Computed values

the gas-phase reaction Bi(nPr)3 → Bi(nPr)2 + nPr was studied in ωB97M(2)//PBE0-D3(BJ) (remark: not checked against measurements), where its BDE at 298 K equals 210.1 kJ mol⁻¹.
H replacing O in the TiN(001) / a-Al2O3 / TiN(001) stack (site coordinated to 3 Al and 1 Ti, 1.9 Å from the electrode's surface plane at interface 1, 8.6×10¹³ cm⁻²) was studied in HSE06 (remark: one site in one model; includes another atom's leaving its site; includes a wider rearrangement of the stack; not checked against measurements), where its E_f(EF,electrode) relative to molecular H2 and molecular O2 equals 5.62 eV.
The reaction Al* + F* + HBr(g) → AlBr* + HF(g) at a top Al atom (originally bonded to 3 O and 3 F) on fluorine-passivated α-Al2O3(0001) with 15.3 fluorine atoms per nm² (1.37 nm^2 surface supercell) was studied in rev-vdW-DF2//r2SCAN+rVV10 (remark: not checked against measurements), where its reaction energy of ligand uptake equals 1.40 eV.
Pt diffusion by exchange with a vacancy in NTi2 in P4_2/mnm (occupying the Ti lattice site, associated with a missing Ti atom) was studied in r2SCAN (remark: this method missed its lab check), where its extrinsic diffusion activation energy (fixed vacancy concentration) equals 1.61 eV.
Within rev-vdW-DF2, Hacac adsorbed on Si-terminated PtSi(011) (axes b < a < c) (Hacac: acetylacetone (enol)) is found to have a nearest surface Si distance from adsorbate O of 1.68 Å, a nearest surface Si distance from adsorbate C of 1.99 Å, a longest C-C bond length in the adsorbate of 1.52 Å and a longest intra-adsorbate C-O bond length of 1.42 Å.
Within PBEsol ΔSCF on r2SCAN geometries, the Zr_Si-O_i complex in alpha-quartz O2Si (charge 0, atom: O with 1 O at 1.52 Å, 1 Si at 1.68 Å and 1 Zr at 2.17 Å, bonded to the defect's own O) (remark: such values missed their lab check; less sure, as charge may have moved towards the hole) is found to have an O 1s core-level shift (CLS) referenced to the ideal bulk crystal of 1.41 eV.
Within HSE06 on r2SCAN+rVV10 geometries, aluminum-doped Hf0.5Zr0.5O2 in the polar Pca2_1 phase, Al on 6.25% of cation sites with compensating V_O on 1.56% of O sites (film orientation (111), biaxial strain 0%, one Hf15Zr15Al2O63 SQS, switching path: uniform, via tetragonal) (remark: not checked against measurements; the tetragonal structure is distorted) is found to have a ΔEsw (switching barrier) of 43.4 meV per formula unit.
Within LAK on r2SCAN geometries, an In atom (bonded to 5 O at 2.06 to 2.25 Å) in amorphous indium gallium zinc oxide with an atomic ratio of In:Ga:Zn = 1:2:1 (melt-quench model no. 3, without defects) (remark: such values missed their lab check, which had only other elements; a learned potential made the glass) is found to have a nuclear quadrupole interaction constant C_Q(¹¹⁵In) of -296 MHz.
Within PBE0-D3(BJ), the gas-phase reaction SnH2(PMe3) → SnH2 + PMe3 is found to have a R(Sn-P_LG) in the reactant, LG = leaving group of 2.616 Å, a total WMBO to the leaving ligand of 0.74, a relaxed force constant of the breaking bond of 91 N/m, a sum of Bader atomic charges over the leaving ligand in the reactant of 0.19 e and an electronic dissociation energy to frozen fragments of 145 kJ mol⁻¹.
single Mn atom on suspended single-layer InSe with one V_Se in the top face was studied in rev-vdW-DF2 on r2SCAN+rVV10 geometries (remark: the same calculation in r2SCAN+rVV10 missed its lab check), where its E_bind at the most favourable binding site, free-atom reference, positive when bound equals 2.92 eV, its energy at the top of the pass-through barrier, relative to the atom far from the sheet equals -1.34 eV, its most favourable site energy, adatom on the perfect sheet taken as zero equals -2.10 eV and its energy relative to an adatom on the pristine sheet at the transition state for passing through equals -0.51 eV.
Within PBE0-D3(BJ)//ωB97X-D3(BJ), the gas-phase dissociative ionization e⁻ + SiHMeCl2 → SiHCl2⁺ + CH3 + 2 e⁻ (remark: not checked against measurements) is found to have a 0 K thermochemical limit for the reaction of 11.71 eV.
Within scalar-relativistic r2SCAN, an isolated system of one neutral nickel atom and one neutral osmium atom (lowest-energy electronic state found) is found to have an energy spacing of the two most stable electronic configurations identified at an interatomic distance of 0.45 Å of 0.63 eV, an energy spacing of the two most stable electronic configurations identified at an interatomic distance of 0.5 Å of 0.06 eV, an energy spacing of the two most stable electronic configurations identified at an interatomic distance of 0.6 Å of 0.92 eV, an energy spacing of the two most stable electronic configurations identified at an interatomic distance of 0.9 Å of 0.92 eV, an energy spacing of the two most stable electronic configurations identified at an interatomic distance of 1 Å of 0.70 eV and an energy spacing of the two most stable electronic configurations identified at an interatomic distance of 1.1 Å of 0.51 eV.